Calculated properties

At the PBE level, a (11-20)-oriented In₂GaP₂As surface in P3m1 (8.2-Å-thick slab) shows an electron affinity of 3.90 eV.
At the PBE level, ordered W₀.₅Mo₀.₅Si₂ in C2/m (remark: doubtful: it includes the strain energy of another functional's geometry) shows an energy of formation of -0.38 eV/atom.
At the HSE06@PBE level, TlAlF₄ in I4/mcm shows a computed widest gap near the Fermi level of 5.343 eV and a computed gap between filled and empty levels of 5.343 eV.
At the r²SCAN+rVV10 level, a neutral Sc vacancy in ordered Sc₀.₅Al₀.₅N in P4/mmm (supercell of 64 atoms) (remark: doubtful) shows a net spin moment of the cell of 0.992 μB.
According to SCAN, a sheet of NbSeTe in P63mc (3 layers) (remark: doubtful) has a work function of 5.38 eV.
According to PBE+D3(BJ), a freestanding sheet of AlOCl in Pmmn (2-layer) has an ionization energy of 7.87 eV.
According to PBEsol, a (1 1 0)-oriented MnAu₂Al surface in Fm-3m (4.4-Å-thick slab) has a net moment of 1.10 μB/atom.
At the PBEsol level, Al₃Ni₂ in R-3m shows a density of states within about 0.4 eV of the Fermi level of 0.668 states/eV per atom.
According to PBEsol, a neutral Ca vacancy in C15 CaAl₂ (supercell of 24 atoms) has a density of states within about 0.4 eV of the Fermi level of 0.542 states/eV per atom.
At the PBE+D3(BJ) level, a neutral W vacancy in TaWS₄ in P-6m2 (24-atom supercell, elemental reference states) shows a defect formation energy of 6.34 eV.
At the LDA level, a freestanding sheet of SnGePCl in Pmn2₁ (2-layer) shows an ionization energy of 5.64 eV.
At the PBE level, a (010) film of FeSb2 (about 10 Å thick, with As for the outermost Sb) shows a work function of 4.77 eV.
At the PBE level, a neutral P vacancy (site 1 of 2) in ordered AlP₀.₄As₀.₆ in R3m (supercell of 40 atoms) (remark: doubtful: the moment doesn't fit the electron count, so bands are partly filled on this k-mesh) shows a net spin moment of the cell of 0.778 μB and a largest spin moment on one atom of 0.043 μB.
According to PBE+D3(BJ), ordered Ta₀.₅Nb₀.₅WS₄ in P1 has a volume of 17.8 Å³/atom.
According to LDA (VWN), a freestanding sheet of 1T-TaS₂ in P-3m1 (3-layer) has a density of states within about 0.2 eV of the Fermi level of 0.493 states/eV per atom.
At the PBEsol level, a Sn dopant on a Ga site (site 4 of 6) in Ga₆AsSb₅ in Cm (1 in every 18 substituted) shows a lattice constant a of 14.22 Å, a lattice constant b of 4.311 Å, a lattice constant c of 12.14 Å, a mean distance from the doped site to its 4 nearest neighbours of 2.821 Å and a change in volume per atom of 1.795 %.
At the SevenNet-0 (machine-learned potential) level, a P dopant on a C site (site 3 of 4) in ordered SnSi₁.₅Ge₀.₅C₂ in Cm (1 in every 12 substituted) shows a substitution energy of -1.02 eV.
When In (I4/mmm) is measured, the mean surface energy is 0.63 J/m² (generally measured just below melting point). According to PET-OMAD-S (machine-learned potential), a (0001)-oriented In surface in P6₃/mmc (8.3-Å-thick slab) has a surface energy of 0.36 J/m2.
At the optB86b-vdW level, ordered MoSSe₀.₂₅Te₀.₇₅ in P3m1 shows a computed gap between filled and empty levels of 0.025 eV.
At the PBE level, Sb₂NbVO₁₀ in Pm shows a volume of 15.6 Å³/atom.
At the PBE level, the (100) surface of CdZn2S3 in I-4m2 (5.9 Å film) shows an electron affinity of 3.91 eV.
At the PBE+D3 level, BiSbS₂I₂ in Pmn2₁ shows a volume of 31.4 Å³/atom.
According to PBEsol, a neutral Zn vacancy (site 2 of 2) in MgZnO2 in P3m1 (32-atom cell, from the pure elements) has a defect formation energy of 5.71 eV.
According to HSE06, Sb substituting for Se (site 1 of 2) in Ga4TeSe2S in P3m1 (1 in 8) has a computed gap between filled and empty levels of 0.000 eV.